Calculations on GeSi4C5 (I-4) (on the lattice of SnSi4C5) with GLLB-SC (remark: doubtful) yield an electron effective mass of 0.31 mₑ.

Calculations on Li2TaNbSe6 (No. 146) with PBEsol0 yield a theoretical VBM–CBM gap of 1.44 eV.

Calculations on NbAs2 (No. 139) with PBE+D3(BJ) (remark: doubtful) yield a Fermi-surface average of vF of 8.120 10⁵ m/s.

Calculations on InScN2 (No. 156) with PET-MAD-S 1.6 (machine-learned potential) (remark: without LO-TO splitting) yield a highest phonon wavenumber at q = 0 (without LO–TO splitting) of 555 1/cm.

With PBE+D3(BJ), we obtain for WVS3Te (No. 156) (using the WMoS3Te cell parameters) an avg. NN distance rNN of 2.438 Å and a mean bond length between the V site and its 6 nearest neighbours of 2.373 Å.

Calculations on SrPbSnTiO6 (No. 82) (-1.5% (100) biaxial strain) with HSE06 yield a theoretical minimum direct energy gap of 4.560 eV.

Calculations on CoNiZnSn (P4mm) (+1.2% biaxial strain in the (001) plane) with PBE yield an out-of-plane strain ε⊥ for the (001) orientation of -1.246 %.

Calculations on Al4Ga3N5As2 (R3m) with PW91 yield a theoretical VBM–CBM gap of 0.00 eV.

With rev-vdW-DF2, we obtain for 2H-MoTe2 (P63/mmc) (+2% biaxial strain in the (0001) plane, other dimensions held) an avg. NN distance rNN of 2.746 Å, a smallest first-neighbour distance of molybdenum of 2.746 Å and a d_max from Mo to its first coordination shell of 2.746 Å.

Calculations on GaAl3B2P6 (No. 8) (-3% (100) biaxial strain) with HSE06@PBE yield a theoretical minimum direct energy gap of 1.331 eV.

With PBE, we obtain for NbZr3O8 (P-4m2) (remark: doubtful) an electronic DOS in a window of about ±0.4 eV centered on the Fermi energy of 0.255 states/eV per atom.

Calculations on SiSn2GeO8 (Cmm2) with r2SCAN yield a formation enthalpy of -2.06 eV/atom.